First-principles data

LaCo2In2B (P4/mmm)
functional: GGA-PBEsol
lowest q = 0 optical phonon frequency ν_opt (minus sign if imaginary): 91.61 cm⁻¹

ZnHg3Te4 (Amm2)
functional: N12
lowest q = 0 optical phonon frequency ν_opt (minus sign if imaginary): 10.83 cm⁻¹

InGa₄AlSb₆ (P3m1)
functional: r2SCAN meta-GGA
lowest q = 0 optical phonon frequency ν_opt (minus sign if imaginary): 27.89 cm⁻¹

MgMoN2 (P63mc)
functional: GGA-PBEsol
lowest q = 0 optical phonon frequency ν_opt (minus sign if imaginary): -81.27 cm⁻¹